Compound & Space group & Case & Theory & Surface energy γ [J/m²] \\
\hline
(110) ordered PbSe$_{0.75}$Te$_{0.25}$ surface & #123 & 15.5 Å film & DFT (PBEsol) & 0.24 \\